First-principles data

Q: What does r2SCAN give for ThRh3Au2 [Cmmm]?
A: The mass density is 14.83 g/cc, the E_coh is 5.29 eV per atom and the Fermi-level density of states is 0.839 per eV per atom.

Q: What does r2SCAN+rVV10 give for Ba5Hg3O [P4/nmm]?
A: The mass density is 7.12 g/cc, the decomposition energy (negative if stable) is 33 meV atom⁻¹, the E_coh is 2.81 eV per atom and the Fermi-level density of states is 0.57 per eV per atom.

Task: estimate the r2SCAN result for Be2Ti3N4 [R-3m].
Answer: mass density 4.74 g/cc, decomposition energy (negative if stable) 105 meV atom⁻¹, E_coh 6.06 eV per atom and Fermi-level density of states 0.36 per eV per atom

Task: estimate the r2SCAN result for Ti3Au2N2 [R-3m].
Answer: mass density 10.43 g/cc, E_coh 5.59 eV per atom and Fermi-level density of states 0.509 per eV per atom

Q: What does r2SCAN give for LaTh3Ru4 [P2_1/m]?
A: The mass density is 11.44 g/cc, the decomposition energy (negative if stable) is 31 meV atom⁻¹, the E_coh is 6.30 eV per atom and the Fermi-level density of states is 0.62 per eV per atom.

Q: What does r2SCAN+rVV10 give for La2Se3 [I-42d]?
A: The mass density is 6.14 g/cc, the decomposition energy (negative if stable) is 10 meV atom⁻¹ and the E_coh is 5.66 eV per atom.
In the lab, La2Se3 (I-43d) shows a cohesive energy of 5.11 eV per atom (heats of formation). In the lab, La2Se3 (cubic, I-43d) shows a density of 6.15 g/cm³ (theoretical density).

Task: estimate the HSEsol result for Mg9In2O12 [C2/m].
Answer: mass density 4.63 g/cc and decomposition energy (negative if stable) 52 meV atom⁻¹

Task: estimate the r2SCAN result for NaGdGe28Te6Se24 [Pm].
Answer: mass density 5.28 g/cc, decomposition energy (negative if stable) 82 meV atom⁻¹ and E_coh 3.37 eV per atom

Task: estimate the r2SCAN result for Cu2Au5 [C2/c].
Answer: mass density 16.50 g/cc, decomposition energy (negative if stable) 29 meV atom⁻¹, E_coh 3.57 eV per atom and Fermi-level density of states 0.29 per eV per atom

Task: estimate the r2SCAN result for Ti3IrO [Cmcm].
Answer: mass density 8.71 g/cc, decomposition energy (negative if stable) 0 meV atom⁻¹, E_coh 6.39 eV per atom and Fermi-level density of states 0.66 per eV per atom

Task: estimate the r2SCAN+rVV10 result for BiHf7Si7BO32 [Pmm2].
Answer: mass density 7.10 g/cc, decomposition energy (negative if stable) 34 meV atom⁻¹ and E_coh 7.01 eV per atom

Task: estimate the r2SCAN+rVV10 result for CsRu4GaAl2Ge [P4/nmm].
Answer: mass density 7.59 g/cc, decomposition energy (negative if stable) 112 meV atom⁻¹, E_coh 5.04 eV per atom and Fermi-level density of states 0.73 per eV per atom